First-principles data

r2SCAN-D4/SMD//B3LYP-D4 gives Si–Si bond cleavage in the silicon cluster model SiH3-SiH3 by H3PO4 in water (reactants plus 3 explicit H2O, etchant conc. 1 M, direct non-adduct route) (remark: this method missed its lab check; the change with temperature is unreliable) a log10 of the pseudo-first-order Eyring rate constant per bond in s⁻¹ at 80 °C and 1 mol/L etchant of -7.3 and a log10 of the pseudo-first-order Eyring rate constant per bond in s⁻¹ at 160 °C and 1 mol/L etchant of -5.2.
PBE0-D3(BJ)/SMD//B3LYP-D4 predicts that oxidative attack of aqueous HO2⁻ on the Si–H bond of SiH2F-H (stepwise oxidation mechanism, 3 additional explicit waters, etchant concentration 1 mol/L) (remark: this method missed its lab check; the change with temperature is unreliable) has a log10 of the pseudo-first-order Eyring rate constant per bond in s⁻¹ at 80 °C and 1 mol/L etchant of 4.7.
ωB97M-V/C-PCM//B3LYP-D4 gives the Si–Si cleavage step in silicon wet etching by aqueous OH⁻ with N(CH3)4⁺ (cluster model Si(SiH3)(OH)2-SiH3) (explicit solvation by 3 extra waters, 1 molar etchant in preassociated form, associative channel) (remark: this method missed its lab check; the change with temperature is unreliable) a log10 of the reaction rate per bond in 1/s from the Eyring equation at 80 °C with the preassociated etchant complex at 1 M of 4.8.
PBE0-D3(BJ)/SMD//B3LYP-D4 predicts that aqueous Ti–N bond cleavage by HF and H3O⁺ in the TiF3-NH2 cluster model of an oxidized titanium nitride surface (pathway with the new ligand coordinating to the metal first, 3 additional explicit waters, preformed etchant complex at 1 mol/L) (remark: this method missed its lab check; the change with temperature is unreliable; the metal has fewer neighbors than in many solids, so may react far more easily than its film; the metal may hold too few waters; ωB97M-V's barriers on metals are below measured ones) has a log10 of the reaction rate per bond in 1/s from the Eyring equation at 80 °C with the preassociated etchant complex at 1 M of 3.6.
LC-ωPBE-D3(BJ)/SMD//B3LYP-D4 gives Si–O bond scission in Si(OH)3-OSi(OH)3, a molecular model of SiO2, via acidic hydrolysis with H3O⁺ in water (associative attack at 1 molar etchant, with 3 more water molecules included explicitly) (remark: this method missed its lab check; the change with temperature is unreliable; probably too high, as the hydronium must stay beside the bond) a log10 of the pseudo-first-order Eyring rate constant per bond in s⁻¹ at 80 °C and 1 mol/L etchant of -2.3 and a log10 of the pseudo-first-order Eyring rate constant per bond in s⁻¹ at 160 °C and 1 mol/L etchant of -1.4.
ωB97M-V/C-PCM//B3LYP-D4 predicts that the reaction of F⁻ with the SiGe oxide cluster model GeF3-OSiH3 that breaks the Ge–O bond in aqueous solution (associative attack at 1 molar etchant, with 3 more water molecules included explicitly) (remark: this method missed its lab check; the change with temperature is unreliable) has a log10 of the pseudo-first-order Eyring rate constant per bond in s⁻¹ at 80 °C and 1 mol/L etchant of 4.3.
LC-ωPBE-D3(BJ)/SMD//B3LYP-D4 predicts that the hydrolysis by H2O(l) of the P–O linkage in phosphosilicate glass modeled as the PO(OH)2-OPO(OH)2 cluster (extra explicit H2O: 3, medium: pure water, mechanism: direct with no adduct) (remark: this method missed its lab check; the change with temperature is unreliable) has a log10(k_Eyring/s⁻¹) per bond at 80 °C in pure water of -2.3 and a log10(k_Eyring/s⁻¹) per bond at 160 °C in pure water of 0.5.
ωB97M-V/C-PCM//B3LYP-D4 predicts that aqueous-phase rupture of the In–O linkage in In(OH)2(H2O)-OIn(OH)2(H2O), a cluster mimicking In2O3, by HF2⁻ in the presence of NH4⁺ (pathway with the new ligand coordinating to the metal first, 3 additional explicit waters, preformed etchant complex at 1 mol/L) (remark: this method missed its lab check; the change with temperature is unreliable; rough, as its top isn't a saddle; the metal has fewer neighbors than in many solids, so may react far more easily than its film; the metal may hold too few waters; ωB97M-V's barriers on metals are below measured ones; forms with a further bridge, which can be much lower, were left out) has a log10 of the reaction rate per bond in 1/s from the Eyring equation at 80 °C with the preassociated etchant complex at 1 M of 4.2.
ωB97M-V/C-PCM//B3LYP-D4 gives the aqueous cleavage of the Si-H bond of Si(SiH3)3-H (a cluster model of silicon) by OH⁻ (3 further explicit waters, etchant at 1 mol/L, associative path) (remark: this method missed its lab check; the change with temperature is unreliable) a log10 of the pseudo-first-order Eyring rate constant per bond in s⁻¹ at 80 °C and 1 mol/L etchant of 0.1.
LC-ωPBE-D3(BJ)/SMD//B3LYP-D4 predicts that the aqueous cleavage of the Si-Si bond of Si(SiH3)2(OH)-SiH3 (a cluster model of silicon) by H2F3⁻ (3 further explicit waters, etchant at 1 mol/L, associative path) (remark: this method missed its lab check; the change with temperature is unreliable) has a log10 of the pseudo-first-order Eyring rate constant per bond in s⁻¹ at 80 °C and 1 mol/L etchant of -3.3.
ωB97M-V/C-PCM//B3LYP-D4 predicts that Ge–Si bond cleavage in GeH3-SiH3 (a cluster model of SiGe) by F⁻ in aqueous solution (reactants plus 3 explicit H2O, etchant conc. 1 M, direct non-adduct route) (remark: this method missed its lab check; the change with temperature is unreliable; ωB97M-V's barriers for Ge and SiGe are far above those from measured etch rates) has a log10 of the pseudo-first-order Eyring rate constant per bond in s⁻¹ at 80 °C and 1 mol/L etchant of -12.0.
PBE0-D3(BJ)/SMD//B3LYP-D4 predicts that the breaking of the Si-O bond of SiF3-OH by acid hydrolysis with H3O⁺ as the aqueous etchant (associative attack at 1 molar etchant, with 3 more water molecules included explicitly) (remark: this method missed its lab check; the change with temperature is unreliable; probably too high, as the hydronium must stay beside the bond) has a log10 of the pseudo-first-order Eyring rate constant per bond in s⁻¹ at 80 °C and 1 mol/L etchant of 1.2 and a log10 of the pseudo-first-order Eyring rate constant per bond in s⁻¹ at 160 °C and 1 mol/L etchant of 1.2.
LC-ωPBE-D3(BJ)/SMD//B3LYP-D4 predicts that the aqueous cleavage of the Hf-O bond of Hf(OH)3-OTi(OH)3 (a cluster model of doped or mixed HfO2) by HF (with 3 extra explicit water molecules and 1 M etchant, route where the new group first attaches to the metal) (remark: this method missed its lab check; the change with temperature is unreliable; the metal has fewer neighbors than in many solids, so may react far more easily than its film; the metal may hold too few waters; ωB97M-V's barriers on metals are below measured ones; forms with a further bridge, which can be much lower, were left out) has a log10 of the pseudo-first-order Eyring rate constant per bond in s⁻¹ at 80 °C and 1 mol/L etchant of 2.4.
LC-ωPBE-D3(BJ)/SMD//B3LYP-D4 gives the aqueous cleavage of the Ti-O bond of Ti(OH)3-OTi(OH)3 (a cluster model of TiO2) by HF2⁻ (3 further explicit waters, etchant at 1 mol/L, a path on which the metal first binds the new group) (remark: this method missed its lab check; the change with temperature is unreliable; the metal has fewer neighbors than in many solids, so may react far more easily than its film; the metal may hold too few waters; ωB97M-V's barriers on metals are below measured ones; forms with a further bridge, which can be much lower, were left out) a log10 of the pseudo-first-order Eyring rate constant per bond in s⁻¹ at 80 °C and 1 mol/L etchant of 6.0.
ωB97M-V/C-PCM//B3LYP-D4 predicts that the scission by HF(aq) with HCl(aq) of the Si–N bond in the Si(NH2)2F-NHSiH3 cluster model of SiN_x (explicit solvation by 3 extra waters, 1 molar etchant in preassociated form, associative channel) (remark: this method missed its lab check; the change with temperature is unreliable; probably overstates the barrier, as another protonated group would leave first; ωB97M-V's Si-N barriers are far below those from measured etch rates) has a log10 of the reaction rate per bond in 1/s from the Eyring equation at 80 °C with the preassociated etchant complex at 1 M of 8.9.
r2SCAN-D4/SMD//B3LYP-D4 predicts that Si-O bond scission in Si(OSiH3)2(CH3)-OSiH3 (low-k SiCOH cluster model) by aqueous F⁻ in the presence of NH4⁺ (explicit solvation by 3 extra waters, 1 molar etchant in preassociated form, associative channel) (remark: this method missed its lab check; the change with temperature is unreliable) has a log10 of the reaction rate per bond in 1/s from the Eyring equation at 80 °C with the preassociated etchant complex at 1 M of 0.4.